an isolated pair of neutral La and Re atoms, lowest electronic state found, relative to the separate atoms | scalar-relativistic PBE0 (remark: not checked against measurements) | E_int at R = 0.9 Å: 502.8 eV | E_int at R = 1 Å: 311.3 eV